Calculated properties

compound; system; functional; remark; segregation energy E_seg, referenced to the lowest-energy site in bulk Ru (negative means segregation is favorable) [eV]
C_i at the asymmetric 70° GB (10 -6 -4 1)/(8 -6 -2 -9), hcp Ru; site no. 89 of 94 in order of increasing energy from a machine-learning potential, 0.99 solutes per nm²; RPBE; not checked against measurements; 0.48